Calculated properties

ε-InSe (P-6m2) was studied in PBE+D3(BJ), where its volume equals 29.0 Å3/atom.